Formula  Symmetry  Functional  Result
Ba2Ni4Ga3Sn  P-4m2  r2SCAN  average net Bader charge per Ba atom 1.20 e; average net Bader charge per Ni atom -0.52 e; average net Bader charge per Ga atom -0.11 e; average net Bader charge per Sn atom -0.01 e
ScIrPtZn  Pmmm  r2SCAN  average net Bader charge per Sc atom 1.65 e; average net Bader charge per Ir atom -1.01 e; average net Bader charge per Pt atom -1.06 e; average net Bader charge per Zn atom 0.42 e
Ba6Te3SeI2  C2/m  r²SCAN+rVV10  average net Bader charge per Ba atom 1.32 e; average net Bader charge per Te atom -1.50 e; average net Bader charge per Se atom -1.55 e; average net Bader charge per I atom -0.93 e
EuMgGa3  I-4m2  r2SCAN  average net Bader charge per Eu atom 1.28 e; average net Bader charge per Mg atom 1.49 e; average net Bader charge per Ga atom -0.92 e
Zr2Ru5SnSi2  P4/mbm  r2SCAN  average net Bader charge per Zr atom 1.74 e; average net Bader charge per Ru atom -1.05 e; average net Bader charge per Sn atom 0.46 e; average net Bader charge per Si atom 0.66 e
Ba12RhPd5  C2/m  r²SCAN+rVV10  average net Bader charge per Ba atom 0.82 e; average net Bader charge per Rh atom -1.81 e; average net Bader charge per Pd atom -1.60 e
La2FeAl3  P63/mmc  r2SCAN  average net Bader charge per La atom 1.09 e; average net Bader charge per Fe atom -0.85 e; average net Bader charge per Al atom -0.44 e
SrCu4Sn2  I4/mcm  r2SCAN  average net Bader charge per Sr atom 1.36 e; average net Bader charge per Cu atom -0.23 e; average net Bader charge per Sn atom -0.21 e
RbTlS2  I4/mcm  r²SCAN+rVV10  average net Bader charge per Rb atom 0.81 e; average net Bader charge per Tl atom 0.91 e; average net Bader charge per S atom -0.86 e
Ba2PaPuO6  P21/c  r²SCAN+U  average net Bader charge per Ba atom 1.57 e; average net Bader charge per Pa atom 2.88 e; average net Bader charge per Pu atom 2.09 e; average net Bader charge per O atom -1.35 e
Na4PbGe2Te6  C2  r²SCAN+rVV10  average net Bader charge per Na atom 0.85 e; average net Bader charge per Pb atom 0.80 e; average net Bader charge per Ge atom 0.40 e; average net Bader charge per Te atom -0.83 e
ScCoIn  Cmcm  r2SCAN  average net Bader charge per Sc atom 1.41 e; average net Bader charge per Co atom -0.80 e; average net Bader charge per In atom -0.61 e
La3Ti2O4N3  Immm  r2SCAN  average net Bader charge per La atom 2.03 e; average net Bader charge per Ti atom 2.16 e; average net Bader charge per O atom -1.37 e; average net Bader charge per N atom -1.65 e
TlHgBr2F  P21/m  r²SCAN+rVV10  average net Bader charge per Tl atom 0.80 e; average net Bader charge per Hg atom 0.86 e; average net Bader charge per Br atom -0.45 e; average net Bader charge per F atom -0.76 e
Y4PtSe3  Cmmm  r2SCAN  average net Bader charge per Y atom 1.77 e; average net Bader charge per Pt atom -2.44 e; average net Bader charge per Se atom -1.55 e
Hf2NbRu3  P4/mmm  r2SCAN  average net Bader charge per Hf atom 1.57 e; average net Bader charge per Nb atom 1.13 e; average net Bader charge per Ru atom -1.42 e